With r2SCAN with half a core hole, we obtain for an O atom (neighbours Ga at 1.82 Å (which has 4 O), Zn at 1.98 Å (5 O), Zn at 2.03 Å (4 O), In at 2.24 Å (6 O); 2.3 Å from the defect) at an O vacancy (charge +2; the missing O was bonded to 2 Ga and 2 Zn; nearest metals Ga at 2.1 Å, Zn at 2.2 Å, Zn at 2.3 Å, Ga at 2.3 Å and In at 3.4 Å) in a-InGaZnO4 model prepared by cooling at 3 K/ps (remark: such values missed their lab check; a learned potential made the glass) a shift of the onset of the O K-edge absorption (relative to the same atom without the defect) of -0.37 eV and a shift of the centroid of the O K-edge absorption (relative to the same atom without the defect) of -0.39 eV. Calculations on the reaction La* + 3 F* + PMe3(g) → La vacancy + LaF3(PMe3)(g) at a top La atom (originally bonded to 9 F) on (0001) LaF3 (1.33 nm² surface cell) with rev-vdW-DF2//r2SCAN+rVV10 (remark: not checked against measurements) yield an overall reaction energy per atom removed of 4.50 eV. Calculations on the dissociative attachment process e + RhF(OH) → F + Rh(OH)⁻ in the gas phase with B2GP-PLYP-D3(BJ)//ωB97X-D3(BJ) (remark: not checked against measurements; a ground state's spin is unsure) yield a thermochemical threshold energy at 0 K of 3.39 eV. With non-spin-polarized r2SCAN+rVV10//rev-vdW-DF2, we obtain for the reaction CHOH* → COH* + H* on RhAl(110) (remark: the same calculation in rev-vdW-DF2 missed its lab check; these minima needn't be the lowest) a forward barrier from the local minimum just before the transition state of 0.492 eV and a reverse barrier from the local minimum just after the transition state of 0.884 eV. Calculations on splitting of Rh(CH2CHCH2)2* into co-products Rh(CH2CHCH2)* and CH2CHCH2* on the (211) face of rhodium with rev-vdW-DF2 (remark: this method missed its lab check) yield an activation barrier from the adsorbed reactant of 0.04 eV. With transition-state theory on rev-vdW-DF2//r2SCAN+rVV10, we obtain for the reaction O-H* + Ru(EtCp)(NC4H4) → O-Ru(NC4H4)* + EtCpH (Ru(EtCp)(NC4H4) = (ethylcyclopentadienyl)(pyrrolyl)ruthenium) on a-TiO2 (4.1 OH/nm²) (lateral cell area 1.46 nm², under 10 Pa of gas) (remark: this method missed its lab check on sticking probabilities; one patch of a glass that a learned potential made; other bonds change too; the product can fall back, so it assumes a further step that takes 1 s; the saddle may be that of another motion; with estimated vibrations) a log10 of the net rate per site in s⁻¹, ignoring competing reactions (150 °C) of -18.7, a log10 of the net rate per site in s⁻¹, ignoring competing reactions (250 °C) of -16.3, a log10 of the net rate per site in s⁻¹, ignoring competing reactions (350 °C) of -16.0 and a log10 of the net rate per site in s⁻¹, ignoring competing reactions (450 °C) of -15.8. Calculations on an O vacancy near the interface of amorphous HfO2 on amorphous InGa3Zn2O8 (0.9 Å into the amorphous HfO2 from interface 2, total charge +2, reaction: H in the O vacancy + H on a nearby anion → the vacancy + H2) with DFT-r2SCAN (remark: one path at one site in one model; not checked against measurements) yield a forward barrier of 1.48 eV, a reverse barrier of 0.38 eV and a reaction energy (final less initial state) of 1.10 eV. Calculations on a Ga dangling bond (backed by two As and one O) with added F near the interface of Al2O3 on cation-terminated In0.5Ga0.5As(001) (0.3 Å into In0.5Ga0.5As from its cation-terminated (001) underside, which forms interface 2 with Al2O3) with DFT-r2SCAN (remark: one site in one model; the site was built around H, so may be tight; a lower structure may be missing; the passivant also bonds to other atoms; not checked against measurements) yield a binding energy (positive if bound) relative to interstitial F 6.6 Å into the In0.5Ga0.5As (Fermi level at the VBM of In0.5Ga0.5As) of 1.67 eV, a binding energy (positive if bound) relative to interstitial F 6.6 Å into the In0.5Ga0.5As (Fermi level at mid-gap of In0.5Ga0.5As) of 1.67 eV and a binding energy (positive if bound) relative to interstitial F 6.6 Å into the In0.5Ga0.5As (Fermi level at the CBM of In0.5Ga0.5As) of 1.67 eV.